DFT results

- amorphous indium gallium zinc oxide with an atomic ratio of In:Ga:Zn = 4:1:1, In atom (bonded to 6 O; 3.54 Å from the defect) at interstitial H (charge -1; as a hydroxyl; nearest metals Zn at 2.5 Å, In at 2.5 Å, In at 2.7 Å, In at 2.8 Å and In at 3.0 Å): HSE06 on r2SCAN geometries (remark: such values missed their lab check, which had only other elements; a learned potential made the glass; metals trap two of the electrons, and in HSE06 such forms are almost never as stable as charge +1; includes a lasting rearrangement of the glass) C_Q (e²qQ/h) of ¹¹⁵In 75 MHz
- amorphous In-Ga oxide (In:Ga = 2:1), In atom (bonded to 5 O; 3.86 Å from the defect) at an O vacancy (charge 0; the missing O was bonded to 4 In; nearest metals In at 1.8 Å, In at 2.1 Å, In at 2.3 Å, In at 2.7 Å and Ga at 3.7 Å): LAK on r2SCAN geometries (remark: such values missed their lab check, which had only other elements; a learned potential made the glass) C_Q (e²qQ/h) of ¹¹⁵In 348 MHz
- amorphous indium gallium zinc oxide with an atomic ratio of In:Ga:Zn = 5:1:3, In atom (neighbours O at 2.12, 2.18, 2.21, 2.25 and 2.26 Å; H at 1.95 Å; nearest metal In at 3.10 Å; 1.95 Å from the defect) at an O vacancy holding one H (charge +1; as H on metal; the missing O was bonded to 4 In; nearest metals In at 2.0 Å, In at 2.0 Å, In at 2.3 Å, In at 3.6 Å and In at 3.6 Å): LAK on r2SCAN geometries (remark: such values missed their lab check, which had only other elements; a learned potential made the glass) C_Q (e²qQ/h) of ¹¹⁵In 85 MHz, η$_Q$ 0.56
- amorphous In-Zn-O with In:Zn = 1:2, In atom (bonded to 6 O; 3.61 Å from the defect) at an O vacancy (charge +2; the missing O was bonded to 1 In and 3 Zn; nearest metals Zn at 1.6 Å, Zn at 2.2 Å, Zn at 2.2 Å, In at 3.2 Å and In at 3.3 Å): r2SCAN meta-GGA (remark: such values missed their lab check, which had only other elements; a learned potential made the glass; includes a lasting rearrangement of the glass) C_Q (e²qQ/h) of ¹¹⁵In -119 MHz, η$_Q$ 0.82
- amorphous In-Zn-O with In:Zn = 2:1, In atom (neighbours O at 2.13, 2.16, 2.18, 2.21 and 2.61 Å; H at 1.81 Å; nearest metal In at 3.24 Å; 1.81 Å from the defect) at interstitial H (charge -1; as H on metal; nearest metals In at 1.8 Å, In at 1.9 Å, In at 3.0 Å, In at 3.4 Å and Zn at 3.7 Å): HSE06 on r2SCAN geometries (remark: such values missed their lab check, which had only other elements; a learned potential made the glass; usually not the lowest form at this charge; includes a lasting rearrangement of the glass) C_Q (e²qQ/h) of ¹¹⁵In 218 MHz, η$_Q$ 0.84
- amorphous In-Ga-Zn oxide (In:Ga:Zn = 3:2:1), In atom (bonded to 5 O and 1 H; to 6 O without the defect; 2.17 Å from the defect) at interstitial H (charge -1; as H on metal; nearest metals In at 1.8 Å, In at 2.2 Å, Zn at 2.8 Å, In at 3.2 Å and Ga at 3.4 Å): r2SCAN meta-GGA (remark: such values missed their lab check, which had only other elements; a learned potential made the glass; usually not the lowest form at this charge) C_Q (e²qQ/h) of ¹¹⁵In -275 MHz, η$_Q$ 0.57
- amorphous In-Ga oxide (In:Ga = 3:1), In atom (bonded to 6 O; 2.64 Å from the defect) at interstitial H (charge -1; as a hydroxyl; nearest metals Ga at 2.3 Å, In at 2.6 Å, In at 2.8 Å, Ga at 3.0 Å and In at 3.3 Å): HSE06 on r2SCAN geometries (remark: such values missed their lab check, which had only other elements; a learned potential made the glass; the structure isn't a minimum in HSE06; it may ionize in a larger cell; metals trap two of the electrons, and in HSE06 such forms are almost never as stable as charge +1; includes a lasting rearrangement of the glass) C_Q (e²qQ/h) of ¹¹⁵In -231 MHz
- amorphous In-Ga oxide (In:Ga = 1:2), In atom (bonded to 6 O at 2.07 to 2.35 Å), defect-free, quenched sample 8: HSE06 on r2SCAN geometries (remark: such values missed their lab check, which had only other elements; a learned potential made the glass; the sign means little, as η is near 1) C_Q (e²qQ/h) of ¹¹⁵In 249 MHz
- amorphous InGaZnO4 (cooled at 270 K/ps), In atom (bonded to 6 O; 2.98 Å from the defect) at interstitial H (charge +1; as a hydroxyl; nearest metals Zn at 2.3 Å, Zn at 2.5 Å, Ga at 2.7 Å, Ga at 3.0 Å and In at 3.0 Å): HSE06 on r2SCAN geometries (remark: such values missed their lab check, which had only other elements; a learned potential made the glass) C_Q (e²qQ/h) of ¹¹⁵In -183 MHz
- amorphous indium gallium zinc oxide with an atomic ratio of In:Ga:Zn = 5:1:6, In atom (with a share of the trapped electrons; neighbours O at 2.08, 2.11 and 2.18 Å; nearest metal In at 2.96 Å; 1.5 Å from the defect) at an O vacancy (charge 0; the missing O was bonded to 3 In; nearest metals In at 1.5 Å, In at 2.2 Å, In at 2.6 Å, In at 3.5 Å and Zn at 3.5 Å): r2SCAN meta-GGA (remark: such values missed their lab check, which had only other elements; a learned potential made the glass; includes a lasting rearrangement of the glass; the sign means little, as η is near 1) C_Q (e²qQ/h) of ¹¹⁵In -188 MHz, η$_Q$ 0.87
- amorphous In-Ga-O with In:Ga = 1:1, In atom (bonded to 6 O at 2.09 to 2.28 Å), undefected host, quenched structure no. 5: HSE06 on r2SCAN geometries (remark: such values missed their lab check, which had only other elements; a learned potential made the glass) C_Q (e²qQ/h) of ¹¹⁵In -127 MHz
- amorphous In-Zn oxide (In:Zn = 1:5), In atom (bonded to 5 O; 3.64 Å from the defect) at an O vacancy (charge 0; the missing O was bonded to 1 In and 3 Zn; nearest metals Zn at 1.7 Å, Zn at 1.7 Å, Zn at 1.7 Å, In at 2.5 Å and In at 3.4 Å): r2SCAN meta-GGA (remark: such values missed their lab check, which had only other elements; a learned potential made the glass) C_Q (e²qQ/h) of ¹¹⁵In -293 MHz, η$_Q$ 0.19
- amorphous indium gallium zinc oxide with an atomic ratio of In:Ga:Zn = 2:3:1, In atom (bonded to 6 O at 2.10 to 2.30 Å), undefected host, quenched structure no. 5: r2SCAN meta-GGA (remark: such values missed their lab check, which had only other elements; a learned potential made the glass) C_Q (e²qQ/h) of ¹¹⁵In 225 MHz, η$_Q$ 0.78
- amorphous indium gallium zinc oxide with an atomic ratio of In:Ga:Zn = 2:1:3, In atom (neighbours O at 2.08, 2.21, 2.24 and 2.27 Å; H at 1.79 Å; nearest metal In at 3.31 Å; 1.79 Å from the defect) at an O vacancy holding one H (charge +1; as H on metal; the missing O was bonded to 3 In and 1 Zn; nearest metals In at 2.0 Å, Zn at 2.3 Å, In at 2.4 Å, In at 2.5 Å and Zn at 2.8 Å): HSE06 on r2SCAN geometries (remark: such values missed their lab check, which had only other elements; a learned potential made the glass) C_Q (e²qQ/h) of ¹¹⁵In -434 MHz, η$_Q$ 0.27
- a-In$_2$O$_3$, In atom (bonded to 5 O; 2.57 Å from the defect) at interstitial H (charge +1; as a hydroxyl; nearest metals In at 2.6 Å, In at 2.6 Å, In at 2.6 Å, In at 2.7 Å and In at 2.8 Å): r2SCAN meta-GGA (remark: such values missed their lab check, which had only other elements; a learned potential made the glass) C_Q (e²qQ/h) of ¹¹⁵In -134 MHz, η$_Q$ 0.80
- amorphous In-Zn oxide (In:Zn = 5:1), In atom (neighbours O at 2.03, 2.12 and 2.19 Å; H at 1.78 Å; nearest metal Zn at 3.30 Å; 1.78 Å from the defect) at an O vacancy holding one H (charge +1; as H on metal; the missing O was bonded to 4 In; nearest metals In at 2.0 Å, In at 2.4 Å, In at 2.5 Å, In at 2.7 Å and Zn at 3.1 Å): r2SCAN meta-GGA (remark: such values missed their lab check, which had only other elements; a learned potential made the glass) C_Q (e²qQ/h) of ¹¹⁵In -367 MHz, η$_Q$ 0.33